According to DFT (r2SCAN), the Hf-Mo-Pt compound Hf8MoPt2 (space group C2/m, no. 12) has a zz component of the Mo electric-field-gradient tensor in its principal axis system of -8.79 ×10²¹ V/m², a Mo quadrupolar asymmetry parameter η_Q of 0.82, an abs(C_Q) for Mo of 4.67 MHz and a highest-frequency Mo NQR line of 1.27 MHz.
According to DFT (r2SCAN), Rb2ScSi4O10F (space group I4/m) has an abs(C_Q) for Sc of 19.7 MHz, a highest-frequency Sc NQR line of 4.22 MHz, a zz component of the Si electric-field-gradient tensor in its principal axis system of -3.40 ×10²¹ V/m² and a Si quadrupolar asymmetry parameter η_Q of 0.19.
At the r²SCAN+U level, lanthanum bismuth manganese oxide (LaBi3Mn4O12) (space group Pm, no. 6) shows an occupation n_5d per La atom of 1.2, an occupied La 5d band centre relative to the VBM of -4.04 eV, an occupation n_4f per La atom of 0.2, an occupied La 4f band centre relative to the VBM of -2.97 eV, an occupation n_6s per Bi atom of 1.8 and an occupied Bi 6s band centre relative to the VBM of -9.23 eV.
According to DFT (r2SCAN), the Hf-Rh-Al compound Hf2RhAl3 (space group R-3m, no. 166) has a DOS(E_F) of 0.63 per eV per atom.
At the r²SCAN+U+rVV10 level, sodium thallium manganese chloride (Na2TlMnCl8) (space group P-1, no. 2) shows an absolute value of the spin moment μ_S at the Mn site (SOC included) of 3.76 μ_B and a total m_s (with SOC) of 4.00 μB per formula unit.
At the DFT (r2SCAN) level, the Y-Al compound Y3Al (space group Pm-3m, no. 221) shows an ε′(633 nm) of -10 and an imaginary permittivity ε″ at 633 nm of 15.
According to DFT (r2SCAN), MgGaVO4 (space group P4122) has an average spin moment per V atom including induced moments of 1.91 μ_B.
According to r²SCAN+rVV10, francium lithium aluminum arsenide (Fr2LiAlAs2) (space group Ibam, no. 72) has an average Bader volume of Fr of 41.5 Å3, an average Bader volume of Li of 4.0 Å3, an average Bader volume of Al of 7.8 Å3 and an average Bader volume of As of 42.2 Å3.
According to r²SCAN+rVV10, barium bismuth telluride (Ba2BiTe4) (space group C2/m, no. 12) has a DOS(E_F) of 0.33 per eV per atom.
At the DFT (r2SCAN) level, gadolinium lutetium oxide (Gd5Lu3O12) (space group I212121, no. 24) shows an electron density-of-states effective mass of 0.41 m0, an effective DOS N_c (T = 300 K) of 6.7e+18 cm^-3, a ΔE to next CB (same spin) of 0.70 eV, a separation between the spin-up and spin-down conduction band minima of 0.03 eV, an effective mass of a hole (m*_h) of 5.5 m0 and a m*_DOS,h of 4.7 m0.
According to r²SCAN+U, Ba2Zn2Ga2Cr7Sn2O22 (space group P-3m1, no. 164) has a zz component of the Ba electric-field-gradient tensor in its principal axis system of 2.32 ×10²¹ V/m², a Ba quadrupolar asymmetry parameter η_Q of 0.00, an abs(C_Q) for Ba of 13.3 MHz, a highest-frequency Ba NQR line of 6.63 MHz, a zz component of the Zn electric-field-gradient tensor in its principal axis system of 1.48 ×10²¹ V/m² and a Zn quadrupolar asymmetry parameter η_Q of 0.00.
According to DFT (r2SCAN), Cu3Au2 (space group C2/m) has an unscreened Drude plasma frequency ħω_p of 8.08 eV, a smallest principal Drude plasma energy ħω_p of 7.94 eV, a LSPR quality factor −ε′/ε″ (λ = 633 nm) of 1.1, an absorptance averaged over the solar spectrum in the opaque limit of 22 %, a daylight transmission at 10 nm thickness of 40 % and a width of the photon-energy range with hyperbolic dispersion of 0.00 eV.
At the DFT (r2SCAN) level, Ca2NiSn8 (space group P4/mmm) shows a C11 of 79.5 GPa, a C12 of 47.7 GPa, a C13 of 40.9 GPa, a C33 of 84.2 GPa, a C44 of 16.6 GPa and a C66 of 32.2 GPa.
According to r²SCAN+rVV10, Cs2ReO3Cl3 (space group Pnma, no. 62) has a formation energy of -1.91 eV per atom.
At the DFT (r2SCAN) level, zirconium niobium tin carbide (Zr3NbSn2C2) (space group P3m1, no. 156) shows an imaginary part of the interband dielectric function at 3 eV of 16 and an imaginary part of the interband dielectric function at 5 eV of 12.
According to DFT (r2SCAN), the Sc-Ag-In compound Sc2AgIn (space group Fm-3m, no. 225) has a L* of 73, a CIELAB a* of 1, a b* value of 7 and a C* of 7.
At the DFT (r2SCAN) level, the V-Pd-Pt compound VPd5Pt6 (space group Cmmm, no. 65) shows a volume-normalized absorption cross section of a small nanosphere in water (400–700 nm) of 9.6 μm²/μm³ and a volume-normalized absorption cross section of a small nanosphere in water (700–1350 nm) of 2.1 μm²/μm³.
At the r²SCAN+U level, barium nickel fluoride (BaNiF5) (space group P212121, no. 19) shows an abs(C_Q) for Ni of 38.5 MHz and a highest-frequency Ni NQR line of 19.3 MHz.
At the DFT (r2SCAN) level, GdZnGa (space group P63/mmc) shows a volume-normalized absorption cross section of a small nanosphere in water (400–700 nm) of 17 μm²/μm³ and a volume-normalized absorption cross section of a small nanosphere in water (700–1350 nm) of 5.6 μm²/μm³.
According to r²SCAN+rVV10, lithium bromide (LiBr7) (space group P-1, no. 2) has a m*_DOS,h of 8.8 m0, a valence band effective density of states N_v at 300 K of 6.5e+20 cm^-3 and an E(VB) − E(VB−1) of 0.12 eV.
According to DFT (r2SCAN), ThIrBC (space group P4/nmm, no. 129) has an occupation n_6d per Th atom of 2.3, an occupation n_5f per Th atom of 0.6, a centre of gravity of the occupied Th 5f states with respect to the Fermi energy of -2.17 eV, an occupation n_5d per Ir atom of 7.8, a centre of gravity of the occupied Ir 5d states with respect to the Fermi energy of -3.29 eV and an occupation n_2p per B atom of 2.4.
According to DFT (r2SCAN), barium scandium rhodium oxide (Ba2ScRhO6) (space group Fm-3m, no. 225) has a magnetic moment per atom of 0.20 μB/atom.
At the DFT (r2SCAN) level, Ba2Pd3In (space group R-3m) shows a mean ε2 over 800–2500 nm (interband only, no Drude term) of 33.
At the DFT (r2SCAN) level, Ag3CuSb3Se8 (space group R-3m, no. 166) shows a minimum copper–selenium bond distance d_min of 2.62 Å, a minimum silver–selenium bond distance d_min of 2.79 Å and a minimum antimony–selenium bond distance d_min of 2.83 Å.